Calculations on conduction electrons in rhombohedral LaLuO3 (R-3c) with HSE06+SOC yield a maximum power factor per unit relaxation time (PF/τ) at 300 K of 7.8 ×10¹⁰ W/(m K² s), a maximum power factor per unit relaxation time (PF/τ) at 600 K of 23 ×10¹⁰ W/(m K² s) and a maximum power factor per unit relaxation time (PF/τ) at 900 K of 39 ×10¹⁰ W/(m K² s).